First-principles data

Within DFT (r2SCAN), an O atom (neighbours Ga at 1.85 Å (which has 4 O), Zn at 2.05 Å (4 O), In at 2.20 Å (5 O), Zn at 2.26 Å (4 O); 2.93 Å from the defect) at an O vacancy holding one H (charge +1; as H on metal; the missing O was bonded to 2 Ga and 1 Zn; nearest metals Ga at 1.9 Å, Zn at 2.4 Å, Ga at 2.9 Å, Ga at 3.0 Å and In at 3.5 Å) in amorphous InGaZnO4 (remark: not checked against measurements; a learned potential made the glass; without the cell's charged background, about 0.2 eV higher per unit of positive charge; with the core hole its sign may differ) is found to have an initial-state O 1s core-level shift (CLS) from the mean O binding energy in the defect-free film of 0.62 eV and an initial-state chemical shift of the O 1s XPS binding energy from the same atom's defect-free value of 0.50 eV.